First-principles data

formula & method & remark & result \\
\hline
Rh2Ge on Si(111) & r2SCAN meta-GGA & - & interface energy -0.71 J/m² \\
Zn(0001) (P6$_{3}$/mmc)/LaSe(100) (Fm$\bar{3}$m) interface & r2SCAN+rVV10 & - & work of separation 1.22 J/m²; shortest distance across 2.78 Å; contact potential 2.04 eV \\
TmMg(110) (Pm$\bar{3}$m)/Nb$_{21}$S$_{8}$(110) (I4/m) interface & r2SCAN+rVV10 & - & work of separation 2.82 J/m²; shortest distance across 2.85 Å; contact potential 0.09 eV \\
NaNbO$_{3}$/SrTiO$_{3}$ heterojunction, strained to SrTiO$_{3}$ (001) & a dielectric-dependent hybrid+SOC & this method failed a lab check: barrier for electrons & electron barrier from the first layer into the second 0.312 eV \\
Ru(0001) on Al2O3(0001) (corundum structure) & r2SCAN+rVV10 & this method failed a lab check: a work of adhesion's change between two substrates & work of separation 1.29 J/m²; work of adhesion (at most twice the metal's surface energy) 1.29 J/m²; contact angle 127 degrees \\
NbRh on CdZnTe$_{2}$(001) & r2SCAN with HSE06 band edges & this method failed its lab check & electron barrier 0.86 eV; hole barrier 0.61 eV \\
Ti$_{2}$AlC(0001) (P6$_{3}$/mmc) deposited on BeO(10$\bar{1}$0) (P6$_{3}$mc) & r2SCAN+rVV10 with HSE06 band edges & this method failed a lab check: a barrier's change between two metals on one substrate & electron barrier 4.55 eV; hole barrier 5.05 eV \\
Co(0001) on B2O3(01−11) (trigonal boria structure) & r2SCAN+rVV10 with HSE06 band edges & - & electron barrier 3.32 eV \\